Simulation summary

CsCl-type FeSi, Sn-on-Fe substitution (SnFe), dopant: Sn, 12.5%
functional: MS-B86bl
near-Fermi-level density of states (DOS, window half-width ≈ 0.4 eV): 0.462 states/eV per atom
spin polarization near the Fermi level: 42.92 %
total spin magnetic moment of the cell: 5.357 Bohr magnetons
largest atomic spin magnetic moment: 1.022 Bohr magnetons

MnTe₂ (space group Cmcm), Nb-on-Mn substitution (NbMn), 1 out of 8
functional: r²SCAN+rVV10
near-Fermi-level density of states (DOS, window half-width ≈ 0.4 eV): 0.319 states/eV per atom
spin polarization near the Fermi level: -10.51 %
total spin magnetic moment of the cell: 2.735 Bohr magnetons
largest atomic spin magnetic moment: 3.676 Bohr magnetons

Ni₆Pt₄YLa (space group Immm)
functional: HSE06
remark: doubtful: the run may have ended in a false, metastable or unconverged electronic or spin state
near-Fermi-level density of states (DOS, window half-width ≈ 0.4 eV): 0.289 states/eV per atom
spin polarization near the Fermi level: -12.79 %
largest atomic spin magnetic moment: 1.041 Bohr magnetons

NbMo₂VS₈ (space group Cm)
functional: r²SCAN+rVV10
near-Fermi-level density of states (DOS, window half-width ≈ 0.4 eV): 0.498 states/eV per atom

Ga₂Pd₈Ge (space group Immm), neutral O at an interstitial site (Oᵢ), supercell size: 33 atoms
functional: HSE06
near-Fermi-level density of states (DOS, window half-width ≈ 0.4 eV): 0.269 states/eV per atom

GaIn₂Al₂Pt (space group P-4m2)
functional: PBEsol
near-Fermi-level density of states (DOS, window half-width ≈ 0.4 eV): 0.304 states/eV per atom
Hill shear modulus: 24.03 GPa
Hill-averaged Young's modulus: 65.54 GPa
formation energy referenced to the P4/mmm phases of PtAl₄Ga and PtIn₄Ga: 61.75 meV/atom
Poisson's ratio from the Hill-averaged bulk and shear moduli: 0.364
longitudinal sound speed in the polycrystalline material: 3.867 km/s

CoRhTi₄ (space group P4/mmm), neutral Rh-on-Co antisite defect (RhCo), supercell size: 24 atoms
functional: HISS
near-Fermi-level density of states (DOS, window half-width ≈ 0.4 eV): 0.417 states/eV per atom
spin polarization near the Fermi level: 11.66 %

Nb₂PdTe₆, 2D sheet
functional: r2SCAN
near-Fermi-level density of states (DOS, window half-width ≈ 0.4 eV): 0.299 states/eV per atom

BaSi₂ (space group C2/m)
functional: optPBE-vdW
remark: doubtful: the average over energy may be far from the value at the Fermi level itself, and can even change the other way
near-Fermi-level density of states (DOS, window half-width ≈ 0.4 eV): 0.404 states/eV per atom

BiCuIn (space group F-43m)
functional: BEEF-vdW
remark: doubtful
near-Fermi-level density of states (DOS, window half-width ≈ 0.4 eV): 0.534 states/eV per atom

ordered BaMg₂Sn₁.₅Ge₀.₅ (space group P-4m2)
functional: r²SCAN+rVV10
near-Fermi-level density of states (DOS, window half-width ≈ 0.4 eV): 0.272 states/eV per atom

IrCrTiHf (space group I4/mmm)
functional: AM05
near-Fermi-level density of states (DOS, window half-width ≈ 0.4 eV): 0.805 states/eV per atom
spin polarization near the Fermi level: -5.61 %
largest atomic spin magnetic moment: 0.230 Bohr magnetons

AlZnCu₂Sc₄ (space group R-3m)
functional: PBEsol
near-Fermi-level density of states (DOS, window half-width ≈ 0.4 eV): 0.890 states/eV per atom

Ir₃Y₂Si₅ (space group C2/c), Zn-on-Si substitution (ZnSi) (site 3 of 3), 1 out of 20
functional: HSE06
near-Fermi-level density of states (DOS, window half-width ≈ 0.4 eV): 0.238 states/eV per atom

PtRh₂Nb (space group P4/mmm), vanadium-on-Nb substitution, 1 out of 8
functional: r²SCAN+SOC
near-Fermi-level density of states (DOS, window half-width ≈ 0.4 eV): 0.621 states/eV per atom

NiIr₃B₃ (space group R-3), Se-on-B substitution (SeB), dopant: Se, 16.7%
functional: PBEsol
near-Fermi-level density of states (DOS, window half-width ≈ 0.4 eV): 0.375 states/eV per atom

B2 PdMn (space group Pm-3m), Fe-on-Mn substitution (FeMn), 1 out of 16
functional: r2SCAN
near-Fermi-level density of states (DOS, window half-width ≈ 0.4 eV): 0.524 states/eV per atom
spin polarization near the Fermi level: 9.68 %
largest atomic spin magnetic moment: 4.297 Bohr magnetons

Al₄CuPt (space group C2/m)
functional: revTPSS
remark: doubtful
near-Fermi-level density of states (DOS, window half-width ≈ 0.4 eV): 0.320 states/eV per atom

Pd₂WNbSi₂ (space group P2₁/m)
functional: r²SCAN+SOC
near-Fermi-level density of states (DOS, window half-width ≈ 0.4 eV): 0.439 states/eV per atom

AlV₄C₂ (space group Cmcm), Se-on-C substitution (Se_{C}), 1 out of 12
functional: PBEsol
near-Fermi-level density of states (DOS, window half-width ≈ 0.4 eV): 0.686 states/eV per atom

InScY₂O (space group P4/mmm), neutral Y-on-In antisite defect (YIn), supercell size: 30 atoms
functional: LDA
near-Fermi-level density of states (DOS, window half-width ≈ 0.4 eV): 0.800 states/eV per atom

Ag₄Y₃Mg (space group P4/mmm), neutral vacancy on the Y sublattice (VY) (site 1 of 3), supercell size: 32 atoms
functional: HSE12
near-Fermi-level density of states (DOS, window half-width ≈ 0.4 eV): 0.565 states/eV per atom

In₂AuBaSi (space group I4mm)
functional: PBEsol
near-Fermi-level density of states (DOS, window half-width ≈ 0.4 eV): 0.366 states/eV per atom

Ga₂Au₂Sr (space group Cmme), Hg-on-Ga substitution (HgGa) (5-fold site), 1 out of 12
functional: r2SCAN
near-Fermi-level density of states (DOS, window half-width ≈ 0.4 eV): 0.411 states/eV per atom